First-principles data

compound	symmetry	method	result
CoZnPF	No. 129	r2SCAN+rVV10	volume 14.9 Å³ per atom
Zr7C2	No. 12	DFT (r2SCAN)	net magnetic moment μ 0.00 μB/atom